First-principles data

| crystal | case | functional | remark | segregation energy from its most stable form, off the lattice sites beside an empty Co site, in bulk CoSi2 (negative if bound) (most stable site) [eV] |
|---|---|---|---|---|
| W substituting for Co at the coincidence interface of Si-terminated CoSi2(111) with N-terminated WC-type TaN(0001) | one solute atom per 0.86 nm², matched at 7:12 surface cells, rotated by 10.9°, TaN strained by -2.2% and -2.2% | r²SCAN | not checked against measurements; an idealized interface, with no sites tried inside the TaN; a lower structure may exist; the clean interface may be only metastable | -2.53 |